At the HSE06 level, a-InGaZnO4 containing one V_O (mean over 4 sites with 1 In + 1 Ga + 2 Zn around the O site, Fermi level at the conduction band minimum, against ½O2) (remark: a learned potential made the glass; not checked against measurements) shows a formation energy in charge state +2 of 2.95 eV.
At the HSE06 level, substitutional N at the O site in amorphous In2O3 (fourfold oxygen site, In–O bonds of 2.12, 2.12, 2.18 and 2.25 Å before substitution, εF at the CBM, ½N2 and ½O2 as references) (remark: a learned potential made the glass; not checked against measurements, and a related check on crystals missed; a single hole may be bound too weakly; one site in one model) shows a formation energy in charge state 0 of 5.10 eV.
According to rev-vdW-DF2, CoCl adsorbed on the Si-terminated CoSi2(111) surface pre-covered by 2.7 Co nm⁻² (supercell area of 1.12 nm²) (remark: this method missed its lab check on clean surfaces; the program warned about an electronic state) has a formation energy with Co(s), HCl(g) and H2(g) as reference states of -1.06 eV and a ΔE_ads relative to the clean surface (positive = weaker adsorption) of 0.11 eV.
According to r²SCAN, nitrogen substituting for oxygen in amorphous indium gallium oxide with In:Ga = 2:1 (where the host O had bonds of 1.83 Å to Ga and 2.11 and 2.19 Å to In, Fermi level at the bottom of the conduction band, with respect to 1/2 N2 and 1/2 O2) (remark: a learned potential made the glass; not checked against measurements, and a related check on crystals missed; one site in one model) has a formation energy in charge state +1 of 5.43 eV and a formation energy in charge state -1 of 4.47 eV.
At the rev-vdW-DF2 level, Ru(dmbd) adsorbed on Ru(10-15) (dmbd: 2,3-dimethylbutadiene) (remark: this method missed its lab check) shows a formation energy with Ru(s), CH4(g) and H2(g) as reference states of 3.25 eV.
According to r2SCAN+rVV10//rev-vdW-DF2, MoN(CO)2/Mo(110) (remark: the same calculation in rev-vdW-DF2 missed its lab check) has a reaction energy of formation from solid molybdenum and the gases CH4, H2O, NH3 and H2 of 1.16 eV.
At the HISS level, nitrogen substituting for oxygen in amorphous indium gallium oxide with In:Ga = 1:5 (O site, pre-defect bonds 1.83/1.85 Å to Ga and 2.13 Å to In, EF = EC, vs. ½N2 and ½O2) (remark: a learned potential made the glass; not checked against measurements, and a related check on crystals missed; one site in one model) shows a formation energy in charge state +1 of 7.16 eV and a formation energy in charge state -1 of 3.30 eV.
At the r2SCAN+rVV10//rev-vdW-DF2 level, Si(CH3)2(N(CH3)2) on W(110) (remark: the same calculation in rev-vdW-DF2 missed its lab check) shows a ΔE_form (ref. CH4(g), NH3(g), SiH4(g), H2(g)) of -0.28 eV.
According to HSE06, (N2)_i in a-GaZnO (Ga:Zn = 1:2) (site beside a cavity, molecular N2 when q = 0, no metal–N bond at either end, n-type limit with EF at the CBM, vs. N2 gas) (remark: a learned potential made the glass; not checked against measurements; without dispersion; one site in one model; includes a lasting rearrangement of the glass) has a formation energy in charge state 0 of 0.46 eV.
At the RPBE//rev-vdW-DF2 level, MoCp2 adsorbed on Si-terminated tetragonal MoSi2(112) (remark: the same calculation in rev-vdW-DF2 missed its lab check) shows a formation energy with Mo(s), CH4(g) and H2(g) as reference states of 13.03 eV.
At the HISS level, V_O near the interfaces of a HfO2/SiO2 bilayer on Si(110) (0.9 Å into the amorphous HfO2 from interface 2, the first interface of SiO2 with HfO2, at a site bonded to 3 Hf, Fermi level at the VBM of Si, against O2 molecules) (remark: one site in one model; a lower structure may be missing; not checked against measurements) shows a defect formation energy in charge state +2 of 4.90 eV.
According to HISS, an S vacancy in the near-interface region of amorphous HfO2 on a single WS2 layer (1.5 Å into the monolayer WS2 from interface 1, at a site bonded to 3 W, Fermi level at the VBM of monolayer WS2, against orthorhombic S8) (remark: one site in one model; not checked against measurements) has a defect formation energy in charge state 0 of 3.34 eV, a defect formation energy in charge state -1 of 4.81 eV and a defect formation energy in charge state -2 of 7.07 eV.
At the rev-vdW-DF2 level, Ni(cyclo[CCHCHCHCH])(CH2CHCH2) adsorbed on Ni-terminated δ-Ni2Si(100) (axes b < a < c) (remark: this method missed its lab check) shows a formation energy with Ni(s), CH4(g) and H2(g) as reference states of 7.00 eV.
According to optB88-vdW//rev-vdW-DF2, Rh(cyclo[CH2CH2CHCHCH2CHCHCH])(EtCp) adsorbed on Rh(111) (remark: the same calculation in rev-vdW-DF2 missed its lab check) has a formation energy with Rh(s), CH4(g) and H2(g) as reference states of 12.23 eV.
According to r2SCAN+rVV10//rev-vdW-DF2, CHCCCHC adsorbed on the silicon-terminated (021) face of the C49 polymorph of TiSi2 (a axis shortest, b axis longest) (remark: the same calculation in rev-vdW-DF2 missed its lab check; the surface itself rearranges) has a formation energy referenced to gas-phase CH4 and H2 of 7.10 eV.
According to r2SCAN+rVV10//rev-vdW-DF2, CHOH/Ir(211) (remark: the same calculation in rev-vdW-DF2 missed its lab check) has a formation energy relative to CH4(g), H2O(g) and H2(g) of 0.47 eV.
At the r2SCAN+rVV10//rev-vdW-DF2 level, cyclo[CH(SiCl2)CHCHCHCH] adsorbed on Si-terminated IrSi(011) (axes b < a < c) (remark: the same calculation in rev-vdW-DF2 missed its lab check) shows a ΔE_form (ref. HCl(g), SiH4(g), CH4(g), H2(g)) of 1.51 eV.
According to rev-vdW-DF2, Al(CH3CH(CH2)CH3)2 adsorbed on Al-terminated Al3Ti(110) (remark: this method missed its lab check; some starts fell apart, so it may be short-lived) has a formation energy with Al(s), CH4(g) and H2(g) as reference states of 4.06 eV.
At the DD-PBE0 level, incorporated water (one molecule, as H2O or two hydroxyls) in amorphous In-Ga-Zn-O with [In]:[Ga]:[Zn] = 10:1:1 (at a site beside a void where it rests at charge 0 as two hydroxyls, with O bonded to In at 2.18 Å, In at 2.29 Å, In at 2.45 Å, and O bonded to Zn at 2.07 Å, In at 2.29 Å, In at 2.44 Å, Fermi level at the conduction band minimum, against water vapour) (remark: a learned potential made the glass; not checked against measurements, and a related check on crystals missed; without dispersion; one site in one model; includes a lasting rearrangement of the glass) shows a formation energy in charge state 0 of -1.23 eV.
According to optB88-vdW//rev-vdW-DF2, Rh(CH3C(O)CHC(CH2)O)(acac)2 adsorbed on Si-terminated MnP-type RhSi(011) (axes b < a < c) (acac: acetylacetonate) (remark: the same calculation in rev-vdW-DF2 missed its lab check) has a ΔE_form (ref. Rh(s), CH4(g), H2O(g), H2(g)) of 12.37 eV.
According to DD-PBE0, O interstitial in amorphous Ga-Zn-O (Ga:Zn = 1:1) (at a site where it rests at charge 0 as a peroxide ion, with O bonded to Zn at 2.10 Å, Ga at 2.25 Å, Ga at 2.27 Å, Zn at 2.34 Å, and O bonded to Zn at 1.98 Å, Zn at 2.06 Å, Zn at 2.06 Å, Fermi level at the conduction band minimum, against ½O2) (remark: a learned potential made the glass; not checked against measurements, and a related check on crystals missed; one site in one model) has a formation energy in charge state 0 of 1.30 eV and a formation energy in charge state -2 of -2.84 eV.
According to rev-vdW-DF2, Cu(CH3N(CH3)CH2CH(CH2)O) adsorbed on Al-terminated θ-CuAl2(001) (remark: this method missed its lab check) has a reaction energy of formation from solid copper and the gases CH4, H2O, NH3 and H2 of 2.91 eV.
At the HSE06 level, an interstitial O2 molecule in amorphous In-Ga-Zn oxide (In:Ga:Zn = 3:2:1) (at a site beside a void where it rests at charge 0 as a triplet O2 molecule, with O bonded to Zn at 2.36 Å, and O bonded to no metal, Fermi level at the conduction band minimum, against O2 gas) (remark: a learned potential made the glass; not checked against measurements, and a related check on crystals missed; without dispersion; one site in one model) shows a formation energy in charge state 0 of 1.31 eV, a formation energy in charge state -1 of 0.73 eV and a formation energy in charge state -2 of 0.23 eV.
At the r2SCAN+rVV10//rev-vdW-DF2 level, CH3N adspecies on the Si termination of NbSi2(10-12) (remark: the same calculation in rev-vdW-DF2 missed its lab check) shows a formation energy relative to CH4(g), NH3(g) and H2(g) of -0.06 eV.